{"compound": "PtSi", "space_group": "Pnma", "system": "MnP-type, b < a < c, (101)[010] shear, all other stress components relaxed", "method": "r2SCAN", "remark": "in r2SCAN the structure is unstable, or nearly so, even before it's strained", "separation of the platinum–silicon neighbours most extended by the load when sheared to 14% strain [Å]": 3.145, "separation of the platinum–silicon neighbours most extended by the load when sheared to 15.4% strain [Å]": 3.199, "separation of the platinum–silicon neighbours most extended by the load when sheared to 17.5% strain [Å]": 3.296, "separation of the platinum–silicon neighbours most extended by the load when sheared to 21% strain [Å]": 3.628}